Computed values

| Formula | System | Theory | Remark | Bader charge of the reacting Hf atom at the transition state [e] | Bader charge of the reacting O atom at the transition state [e] | Bader charge of the reacting Mo atom at the transition state [e] | Bader charge of the reacting Cl atom at the transition state [e] |
|---|---|---|---|---|---|---|---|
| a-HfO2 (6.7 OH/nm²) | reaction MoCl5 → MoCl4* + Cl* at a full inhibitor layer of ethanol (bound by EtOH + OH* → C2H5O* + H2O; 5.9 per nm²), less one molecule per cell,, cell footprint 1.19 nm² | r²SCAN+rVV10 | one patch of a glass that a learned potential made | 2.70 | -1.29 | 1.94 | -0.64 |